First-principles data

HSE06 run on cubic CaF2, Si at an interstitial site (Si_i) (remark: this charge state isn't settled) finished: distance from the Si atom to its nearest neighbour, F (charge +4) = 1.66 Å, distance from the Si atom to its nearest neighbour, F (charge +2) = 1.81 Å, distance from the Si atom to its nearest neighbour, F (charge 0) = 2.07 Å, distance from the Si atom to its nearest neighbour, F (charge -1) = 1.84 Å, distance from the Si atom to its nearest neighbour, F (charge -2) = 1.96 Å, distance from the Si atom to its nearest neighbour, Ca (charge -3) = 2.61 Å
DD-RSH-CAM run on rutile MgF2, Si substituting for Mg (SiMg) finished: distance from the Si atom to its nearest neighbour, F (charge +2) = 1.68 Å, displacement of the Si atom from the lattice site (charge +2) = 0.00 Å, distance from the Si atom to its nearest neighbour, F (charge 0) = 2.08 Å, displacement of the Si atom from the lattice site (charge 0) = 0.02 Å